Simulation summary

| Crystal | Space group | Case | Method | Remark | Result |
|---|---|---|---|---|---|
| non-crystalline Al2O3 with 7.2 surface OH groups per square nanometer | - | reaction [C2H3O2]* + AlMe2(OiPr) → Me* + [C2H3O2]AlMe(OiPr)* (AlMe2(OiPr) = isopropoxodimethylaluminium) at a full inhibitor layer of acetic acid (bound by AcOH + OH* → C2H3O2* + H2O; 5.4 per nm²), less one molecule per cell,, 1.11 nm² slab cell, gas phase at 10 Pa | transition-state theory on r2SCAN+rVV10 | not checked against measurements; an unconfirmed saddle; one patch of a glass that a learned potential made; the product can fall back, so it assumes a further step that takes 1 s; the reference layer relaxed to a lower form; the slab has a lower form; with estimated vibrations | log10 of the net rate per site in s⁻¹ at 150 °C, ignoring competing reactions -16.0; log10 of the net rate per site in s⁻¹ at 250 °C, ignoring competing reactions -14.2; log10 of the net rate per site in s⁻¹ at 350 °C, ignoring competing reactions -14.7 |
| amorphous In-Ga-Zn oxide (In:Ga:Zn = 4:1:1) | - | O vacancy holding one H (charge 0; as H on metal; the missing O was bonded to 1 In and 2 Ga; nearest metals In at 1.9 Å, Zn at 2.0 Å, In at 2.4 Å, In at 2.5 Å and Ga at 3.4 Å) | r²SCAN | not checked against measurements; a learned potential made the glass; the structure isn't a minimum in HSE06; this form is never the stable one in HSE06 | square root of the second central moment of the full EPR spectrum due to In, Ga and H hyperfine interactions 355.0 mT; rms width of the whole ESR spectrum from In, Ga and H hyperfine coupling with the dominant nucleus omitted 6.1 mT; PR_spin (fraction of cell, ≈170 atoms) 0.044 |
| amorphous Al2O3 on amorphous InGaZnO4 | - | O atom (bonded to 2 Ga at 1.78 to 1.93 Å and 1 Al at 1.92 Å; 2.7 Å from the defect's centre; 0.7 Å into the amorphous InGaZnO4 from the interface) at an O vacancy with added F (charge +1; 2.3 Å into the amorphous InGaZnO4 from the interface) in a stack | PBEsol ΔSCF on HSE06 geometries | atoms' shifts narrowly missed their lab check; one small model of the interface | ΔEB(O 1s) referenced to the average line position inside the a-InGaZnO4 layer without the defect 0.58 eV; ΔE_init(O 1s) relative to the mean binding energy inside defect-free a-InGaZnO4 -0.12 eV; final-state relaxation component of the oxygen 1s photoemission shift from the average line inside the amorphous InGaZnO4 before the defect is introduced 0.70 eV |
| 2×1-reconstructed (100) face of silicon with one hydrogen atom chemisorbed on every dimer atom | - | band of the bend of SiH bonded to three Si (6 modes per cell) at the reacting site after the step Si-H* + SiCl4 → Si-SiCl3* + HCl, 1.2 nm² per periodic cell | GGA-PBEsol | the product may have lower forms | mean harmonic wavenumber weighted by IR intensity 582 cm⁻¹ |
| gas-phase ion-pair formation e⁻ + SiCl(OMe)2 → SiCl(OMe)⁻ + OCH3⁺ (rearranged) + e⁻ | - | - | CCSD(T)//ωB97X-D3(BJ) | not checked against measurements | thermodynamic threshold (T = 0 K) 9.62 eV |
| H/O/TiN(111) with a full O layer on the next-layer N sites and an H:O ratio of 1:3, H sitting on O | - | reaction SiMe2(NMe2)2 → SiC6H18N2(H)* (in which the surface's O-H bond parts, with what it took from the surface in brackets; SiMe2(NMe2)2 = bis(dimethylamino)dimethylsilane), 0.93 nm² slab cell, gas phase at 10 Pa | transition-state theory on rev-vdW-DF2//r2SCAN+rVV10 | this method missed its lab check on sticking probabilities; no saddle was found | log10 of the site-normalised forward rate (s⁻¹) at 250 °C, reverse step neglected 4.3 |
| C in-diffusion saddle point for the mixed Al–Sc termination of Al3Sc(111) | - | between the most stable adsorbed and absorbed (≤ 2.15 Å deep) states of C, at 1.1 atoms/nm² | rev-vdW-DF2 | - | lower of the two C vibrational frequencies perpendicular to the path (host atoms fixed) 418 cm⁻¹; frozen-host vibration frequency of the carbon atom for the harder of its two modes transverse to the path 697 cm⁻¹ |
| ditantalum nitride | P-31m | copper diffusing by the vacancy mechanism, on the Ta sublattice, in a pair with one Ta vacancy | optB86b-vdW on r2SCAN geometries | not checked against measurements; activation energies built on it missed their lab check | migration barrier within the (001) plane 3.21 eV; Em (3D), upper bound 3.33 eV; energy of the highest solute–vacancy exchange transition state above the lowest-energy solute–vacancy pair 3.10 eV |
| amorphous Ga-Zn oxide (Ga:Zn = 1:1) | - | O atom (bonded to 1 Ga and 3 Zn; 3.80 Å from the defect) at an O vacancy (charge +2; the missing O was bonded to 1 Ga and 3 Zn; nearest metals Ga at 2.5 Å, Zn at 2.6 Å, Zn at 2.7 Å, Zn at 2.8 Å and Ga at 3.6 Å) | r²SCAN | not checked against measurements; a learned potential made the glass; includes a lasting rearrangement of the glass; without the cell's charged background, about 0.2 eV higher per unit of positive charge; with the core hole its sign may differ | O 1s BE shift (initial state only) vs. mean O BE of the defect-free film 0.64 eV; initial-state ΔBE(O 1s) vs. the same atom without the defect 0.45 eV |
| the gas-phase dissociative electron attachment e⁻ + InBr2I → InBrI + Br⁻ | - | - | ωB97M-V//ωB97X-D3(BJ) | not checked against measurements | thermodynamic threshold (T = 0 K) -0.15 eV |
| InP (F-43m) with S on 3.7% of the P sites (7.3×10²⁰ cm⁻³) | - | periodic array of neutral dopants, at the undoped r2SCAN+rVV10 lattice, no spin-orbit coupling | HSE06 on r2SCAN geometries | this method missed its lab check; the sampled k-points may miss some valleys | electron optical mass 0.278 m_e; plasma energy Ep without background dielectric screening 1.90 eV |
| diamond-cubic Ge | Fd-3m | B on Ge's site next to N on Ge's site, at the measured lattice, charge 0, atom: Ge with 1 N at 1.96 Å and 3 Ge at 2.47 to 2.52 Å, 2.0 Å from the defect | r2SCAN ΔSCF | such values missed their lab check; one k-point can split like atoms by about 0.3 eV | change in germanium 2p binding energy from its perfect-crystal value 0.47 eV; Ge 2p BE shift due to initial-state effects, relative to the perfect lattice 0.33 eV; final-state term of the Ge 2p CLS (referenced to the defect-free bulk) 0.14 eV |